DFT results

* interstitial W in amorphous SiO2, net charge 0, mean of the cells: r2SCAN (remark: a learned potential made the glass) Bader charge of W at the start of migration 1.25 e, net magnetic moment (spin) before the hop 1.5 Bohr magnetons, nearest-neighbour distance of W in the initial state of migration 1.81 Å, glass strain energy at the initial minimum of the migration path 11.15 eV